[HSE06 hybrid DFT] zircon-type HfSiO₄, B_Si-V_O complex, most favourable atomic arrangement for each defect charge (remark: the supercell may bias an open shell's anisotropy; not checked against measurements): thermodynamic transition level ε(+1/0) relative to the valence band maximum at a hydrostatic volumetric strain of -1.5% = 4.887 eV, thermodynamic transition level ε(+1/0) relative to the valence band maximum at a hydrostatic volumetric strain of +1.5% = 4.905 eV, Fermi level above EV at which the stable charge state changes between +1 and 0, with -2% biaxial strain in the (001) plane = 4.840 eV, (+1/0) charge transition level above the VBM at -1% strain under uniaxial stress along [100], most favorable defect orientation = 4.924 eV, (+1/0) charge transition level above the VBM at +1% strain under uniaxial stress along [100], most favorable defect orientation = 4.953 eV
[harmonic transition-state theory on optB88-vdW//rev-vdW-DF2] decomposition of surface-bound Ta(CO) to Ta* and CO* on Si-terminated TaSi₂ (101̄2) (remark: the same calculation in rev-vdW-DF2 missed its lab check on barriers): 300 °C reverse rate constant per site at unit coverages, log10(k/s⁻¹) = 9.8
[DFT (PBEsol)] Ru (P6₃/mmc), Cu solute atom at the (0001) surface, Cu terrace adatom in the hcp position, close-packed type A step with a fourfold microfacet, unreconstructed (011̄9) vicinal slab, step types alternating between A and B, terraces of mean width 10.5 Å, 8.1 Å of step length per Cu atom (remark: converged only to about 0.04 eV): work-function shift Δφ with respect to the clean surface = -0.15 eV
[HSE06 + Boltzmann transport with a constant mean free path] ScZn12 (I4/mmm), r2SCAN structure (remark: the same calculation in r2SCAN missed its lab check; the mean Hall coefficient's sign depends on the scattering that is assumed): ordinary Hall effect (OHE) coefficient in a weak a-axis magnetic field at 295 K (negative for electrons) = -0.921 ×10⁻¹⁰ m³/C, low-field ordinary Hall coefficient RH at 295 K for B ∥ c = 4.26 ×10⁻¹⁰ m³/C, low-field ordinary Hall constant at 295 K, averaged over field directions (positive if hole-like) = 0.805 ×10⁻¹⁰ m³/C
[transition-state theory on r2SCAN+rVV10] clean TiN(100), reaction HfI4 → HfI3* + I*, 1.16 nm² surface unit cell, gas-phase pressure of 10 Pa (remark: this method missed its lab check on sticking probabilities; the product can fall back, so it assumes a further step that takes 1 s): base-10 logarithm of the per-site net rate in s⁻¹ at 150 °C, assuming no competing reactions = -11.1, base-10 logarithm of the per-site net rate in s⁻¹ at 250 °C, assuming no competing reactions = -8.9, base-10 logarithm of the per-site net rate in s⁻¹ at 350 °C, assuming no competing reactions = -7.3, base-10 logarithm of the per-site net rate in s⁻¹ at 450 °C, assuming no competing reactions = -6.2
[B2GP-PLYP-D3(BJ)//ωB97X-D3(BJ)] gas-phase dissociative ionization e⁻ + MoCp2H → MoCpH + Cp⁺ + 2 e⁻ (remark: not checked against measurements; a ground state's spin is unsure): 0 K thermochemical threshold energy = 13.42 eV
[r2SCAN meta-GGA] argutite (GeO₂), point defect In_Ge, charge state -1: nearest-neighbor In–O distance (6 O atoms) = 2.07 Å, force constant k of the In–O stretch (6 nearest O atoms) = 10.4 eV/Å²
[HSE06 hybrid DFT] H_i near the a-HfO₂/a-Al₂O₃ interface, on the a-HfO₂ side, 4.5 Å from interface 2, bonds: 1 O at charge +1, 2 Hf at charge -1 (remark: one site in one model): net spin moment of the cell at charge -1 = 0.00 μ_B, distance from the H atom to its nearest bonded neighbor, Hf, in the -1 charge state = 1.978 Å, atomic charge of H in the intrinsic atomic orbital basis, charge state -1 = -0.31 e